DFT results

trigonal Ga₂Lu₃O₁₈ScSr₉ in P3̄ was studied in HSE, where its theoretical SOC-corrected band gap equals 5.21 eV.
Within r²SCAN, cubic iron(II) disulfide is found to have a net magnetization of 0.00 Bohr magnetons per atom.
Within r²SCAN, Y23ScFeSi7 in P1 is found to have a mass per unit volume of 4.38 g/cm^3, a decomposition energy (negative if stable) of 48 meV atom⁻¹, an atomization energy per atom of 4.67 eV atom⁻¹ and a N(EF) of 0.36 per eV per atom.
Within r²SCAN, the triclinic AsCs₈Mo₃O₁₆(100) surface in P1̄ (remark: on (100), C next to Cs, H to O) is found to have a r2SCAN final-state (FS) energy of CH₄ split into neighbouring adsorbates of -0.39 eV.
Within r²SCAN, the monoclinic niobium diboride(001) surface in C2/m is found to have a WF of 6.35 eV. Experimentally, NbB2 (P6/mmm) has a work function of 3.65 eV (probably effective work function, thermionic emission).
Within r2SCAN, against HSE06's band edges, magnesium replacing gallium in tetragonal GaO₂Rb in I4̄2d is found to have an EA − EV of 1.68 eV and a min(ET − EV, EC − ET) for the deepest defect level of 1.68 eV.
tetragonal AlHfIr₄NaSi₂ in P4/mmm was studied in r²SCAN, where its elastic shear modulus equals 86 GPa and its Young's modulus of elasticity equals 221 GPa.
SnV2Br6 in P2221 was studied in r²SCAN, where its mean atomic volume equals 30.7 A^3/atom.
Within r2SCAN+rVV10, orthorhombic Ag₅BiCs₁₂CuTe₂₄V₅ in F222 is found to have a mass per unit volume of 5.13 g/cm^3, a decomposition energy (negative if stable) of 52 meV atom⁻¹ and an atomization energy per atom of 3.14 eV atom⁻¹.
hexagonal CdMo₄S₈ in P6₃/mmc was studied in r²SCAN, where its B0 equals 25 GPa.
Within HSE, rhombohedral N₁₂Pb₄Sr₁₁W₃ in R3 is found to have a theoretical band gap of 1.88 eV.
PbHg6In8Te20 in I-4 was studied in HSE, where its theoretical smallest direct band-gap energy Eg,dir equals 0.59 eV.
Within r2SCAN+rVV10, rhombohedral Hf₃MnSe₇ in R3̄ is found to have a mean atomic volume of 25.5 A^3/atom.
Within GGA-PBEsol, the hexagonal Ni₂SiTa(112̄0) surface in P6₃/mmc (spin polarisation off) is found to have a surface energy per unit area of 2.66 J/m^2.
rhombohedral barium hexafluorogermanate in R3̄m was studied in r²SCAN, where its self-trapping energy for holes equals 1.32 eV, its self-trapped hole level depth equals 3.58 eV and its self-trapped hole (STH) migration energy equals 0.04 eV.
cubic Ir₃Tc in Pm3̄m was studied in r²SCAN, where its mass per unit volume equals 19.80 g/cm^3, its decomposition energy (negative if stable) equals 53 meV atom⁻¹, its atomization energy per atom equals 7.05 eV atom⁻¹ and its N(EF) equals 1.00 per eV per atom.
Within GGA-PBEsol, cubic Pt₄YZn in F4̄3m is found to have a mass per unit volume of 14.98 g/cm^3, a decomposition energy (negative if stable) of 111 meV atom⁻¹ and a N(EF) of 0.36 per eV per atom.
Within r²SCAN, the tetragonal Al₂NbTi(100) surface in I4/mmm is found to have a surface energy per unit area of 1.88 J/m^2.
Within r²SCAN, cubic Ir₅Si₁₁ in Im3̄m is found to have a ΔEf of -0.49 eV atom⁻¹.
the hexagonal Ga₄Th(0001) surface in P6/mmm was studied in r²SCAN, where its surface energy per unit area equals 0.67 J/m^2.
orthorhombic CsCuTe in Cmcm was studied in r2SCAN+rVV10, where its mass per unit volume equals 4.58 g/cm^3, its decomposition energy (negative if stable) equals 131 meV atom⁻¹ and its atomization energy per atom equals 3.08 eV atom⁻¹.
tetragonal IrLiO₆Sr₂ in I4/m was studied in r²SCAN (remark: the magnetic order is undecided), where its net magnetization equals 0.00 Bohr magnetons per atom.
Within r²SCAN, orthorhombic AsPtSc₂ in Cmcm is found to have a mean atomic volume of 19.8 A^3/atom.
trigonal GaInS₂Se in P3̄m1 was studied in r2SCAN+rVV10, where its mass per unit volume equals 4.62 g/cm^3, its decomposition energy (negative if stable) equals 18 meV atom⁻¹ and its atomization energy per atom equals 3.64 eV atom⁻¹.